Calculated properties

| Crystal | Space group | System | Functional | Remark | Result |
|---|---|---|---|---|---|
| UNCl | P4/nmm | Ta dopant on a U site, 1 in 8 | PBEsol | - | net spin moment of the cell 15 μB; largest spin moment on one atom 1.598 μB |
| Ag$_2$HgO$_4$ | I4$_1$/a | Zn dopant on an Ag site, 1 in 8 | r2SCAN+D4 | - | net spin moment of the cell 1 μB; largest spin moment on one atom 0.203 μB |
| Sr$_2$CoNbO$_6$ | Fm$\bar{3}$m | La dopant on a Sr site, 1 in 8 | r2SCAN+rVV10 | doubtful: the cells may be in different spin or electronic states, so their differences needn't come from the stated change | net spin moment of the cell 15 μB |
| CsB$_3$H$_3$ | Fm$\bar{3}$m | neutral B vacancy, 28-atom cell | PBEsol | - | net spin moment of the cell 1 μB; largest spin moment on one atom 0.051 μB |
| orthorhombic BaSi2 | Pnma | Ti substituting for Ba (9-fold site), 1 in 8 | AM05 | - | net spin moment of the cell 2 μB; largest spin moment on one atom 1.388 μB |
| BaSr$_2$CrF$_8$ | P$\bar{1}$ | neutral Cu at an interstitial site, 36-atom cell | LDA+U | - | net spin moment of the cell 11 μB; largest spin moment on one atom 3.780 μB |
| monoclinic wolframite ScNbO$_4$ | - | Ni dopant on a Sc site, 1 in 4 | mBJ | - | net spin moment of the cell 3 μB; largest spin moment on one atom 2.177 μB |
| Ba3Rh2BiO9 | P-3m1 | neutral Rh vacancy, 30-atom cell | optB88-vdW | doubtful: the moment doesn't fit the electron count, so bands are partly filled on this k-mesh | net spin moment of the cell 6.566 μB; largest spin moment on one atom 1.296 μB |
| ReO$_2$F$_3$ | P2$_1$/c | W dopant on a Re site, 1 in 8 | r2SCAN+rVV10 | - | net spin moment of the cell 1 μB; largest spin moment on one atom 0.691 μB |
| In2MnTeO8 | Cmmm | Cd substituting for In, 1 in 4 | r2SCAN+rVV10 | - | net spin moment of the cell 5 μB; largest spin moment on one atom 2.614 μB |
| K$_2$CaCdSb$_2$ | P$\bar{4}$m2 | Bi dopant on a Cd site, 1 in 4 | TM | doubtful: the moment doesn't fit the electron count, so bands are partly filled on this k-mesh | net spin moment of the cell 0.704 μB; largest spin moment on one atom 0.138 μB |
| wurtzite CdTe | P6$_3$mc | P dopant on a Cd site, 1 in 18 | r2SCAN | - | net spin moment of the cell 1 μB; largest spin moment on one atom 0.432 μB |
| Mg$_5$MnS$_6$ | C2/m | neutral F at an interstitial site, 36-atom cell | SCAN+rVV10 | - | net spin moment of the cell 14 μB; largest spin moment on one atom 4.427 μB |
| CuTiO$_3$ | P$\bar{1}$ | P dopant on an O site (site 3 of 3), 1 in 18 | PBEsol | - | net spin moment of the cell 1 μB; largest spin moment on one atom 0.297 μB |
| K$_2$CuNiF$_6$ | I4/mmm | Ca dopant on a K site, 1 in 6 | PBEsol | - | net spin moment of the cell 4 μB; largest spin moment on one atom 1.492 μB |
| NaCu2H2Se2O10 | C2/m | neutral O vacancy (site 2 of 4), 34-atom cell | PBEsol+U | doubtful: the run may have ended in a false, metastable or unconverged electronic or spin state | net spin moment of the cell 0.003 μB; largest spin moment on one atom 0.001 μB |